Q: What does r2SCAN with HSE06 band edges give for a ruthenium interstitial in cubic ordered Mg<sub>0.125</sub>Zn<sub>0.875</sub>Se (F-43m) (an ordered alloy) (remark: a lower state may be missing; such peaks were too low in GaN)?
A: The peak emission energy E<sub>em</sub> for electron capture at charge +2 (if radiative) is 1.09 eV.

Task: estimate the r2SCAN with HSE06 band edges result for a copper-on-dysprosium substitution in cubic dysprosium(III) oxide (on the 8a site with 6 O neighbours at a mean 2.28 Å) (remark: such peaks were too low in GaN; this method missed its lab check on levels).
Answer: emission maximum assuming radiative hole capture by a center of charge -2 1.77 eV